DFT results

At the r²SCAN+rVV10 with HSE06 band edges level, YOI on MgPSe3 shows an electron barrier from the lower sheet into the upper of 1.15 eV.

According to G0W0@r²SCAN, wurtsalt ZnZrN2 [P3m1] (gap: G0W0) has a calculated least direct gap by G0W0, before the exciton of 3.84 eV.

At the r²SCAN+rVV10 level, a vertical MoO3/PtTe2 heterostructure of monolayers (remark: unreliable, as it has next to no gap) shows a binding energy of 16.6 meV/Å² and a spacing of 3.08 Å.

According to r²SCAN+rVV10, Fm-3m Cu(111) on Cmcm NbB(001) has a work of separation of 3.55 J/m², a shortest distance across of 2.10 Å and a contact potential of 1.48 eV.

According to r²SCAN+rVV10 with HSE06 band edges, 1L-α-In2Se3 (octahedral In down) supported on Pd (110) (remark: this method failed a lab check: a barrier's change between two contacts, against spectra) has an electron barrier of -0.210 eV and a hole barrier of 1.75 eV.

At the r²SCAN+rVV10 with HSE06 band edges level, 1L-TiS3 supported on TaSe2 (remark: this method failed a lab check: a barrier's change between two contacts, against spectra) shows an electron barrier of 0.816 eV and a hole barrier of 0.300 eV.

At the r²SCAN+rVV10 with HSE06 band edges level, a film of tetragonal MoO2 (101) on cubic SrCl2 (111) (remark: this method failed a lab check: a barrier's change between two metals on one substrate) shows an electron barrier of 2.71 eV and a hole barrier of 3.94 eV.

According to r²SCAN+rVV10 with HSE06 band edges, Ni (111) in contact with LaAlO3 (11−20) has an electron barrier of 1.60 eV.

At the r²SCAN+rVV10 level, the bcc Na (110)/monoclinic Al2O3 (100) interface shows a shortest distance across of 2.57 Å and an interface dipole of 0.654 eV.

According to r²SCAN+rVV10, the orthorhombic Co2Si (101)/cubic Li2Se (111) interface has a shortest distance across of 2.41 Å and an interface dipole of 2.65 eV.

According to r²SCAN+rVV10, the hexagonal NbSe2 (0001)/rhombohedral Bi2Te3 (0001) interface (remark: this method failed a lab check: work of separation) has a work of separation of 0.318 J/m².

According to r²SCAN+rVV10 with HSE06 band edges, a tetragonal ZrO2 (001)/cubic SrTiO3 (100) heterostructure has a valence offset (film less substrate) of -1.06 eV and a conduction offset (film less substrate) of 1.30 eV.

At the an estimate of the branch point (r²SCAN) level, anti-Ruddlesden–Popper Ca4As2O [I4/mmm] shows a height of the branch point above the valence-band top of 0.79 eV.

According to r²SCAN+rVV10, the orthorhombic FeSe2 (010)/monoclinic Y2MoO6 (110) interface has a work of separation of 0.482 J/m², a shortest distance across of 1.95 Å and an interface dipole of 0.0386 eV.

According to r²SCAN+rVV10, P-4m2 InGaP2(001) [zincblende (100)] on Cmcm AgCuS(010) has a work of separation of 0.948 J/m², a shortest distance across of 2.28 Å and an interface dipole of -0.238 eV.

According to r²SCAN+rVV10 with HSE06 band edges, P42/mnm MgF2(110) on P42/mnm SnO2(101), fit 4 has a valence offset (film less substrate) of -2.63 eV and a conduction offset (film less substrate) of 4.15 eV.

At the r²SCAN+rVV10 level, the cubic TiN (100)/orthorhombic Li2PdO2 (001) interface shows a shortest distance across of 1.90 Å and an interface dipole of 0.140 eV.

At the r²SCAN+rVV10 level, the orthorhombic ZrPtGe (001)/orthorhombic Ag3AsS4 (010) interface (remark: this method failed a lab check: work of separation) shows a work of separation of 1.95 J/m².

According to r²SCAN+rVV10, Si2Se [Cmcm] has a formation energy of -0.20 eV/atom.

At the r²SCAN+rVV10 with HSE06 band edges level, a NaCl-type LiH (100)/monoclinic Bi2In4S9 (100) heterostructure shows a valence offset (film less substrate) of 1.83 eV and a conduction offset (film less substrate) of 3.49 eV.

According to r²SCAN+rVV10 with HSE06 band edges, a film of cubic NbN (100) on double perovskite Ca3WO6 (010) (remark: this method failed a lab check: a barrier's change between two metals on one substrate) has an electron barrier of 0.377 eV and a hole barrier of 4.24 eV.

According to HSE06 with spin-orbit coupling where it matters, at 300 K, cubic gallium nitride has a density-of-states mass of the electrons in HSE06 of 0.20 mₑ.

According to HSE06 with r²SCAN's spin-orbit shift, a vertical HfSeS/MoSeS heterostructure of monolayers has a calculated lower sheet's gap of 1.94 eV and a calculated upper sheet's gap of 1.41 eV.

According to r²SCAN+rVV10 with HSE06 band edges, Fddd TiSi2(111) on C2/c Bi2Se3O10(110) (remark: this method failed a lab check: a barrier's change between two metals on one substrate) has an electron barrier of 1.32 eV and a hole barrier of 3.37 eV.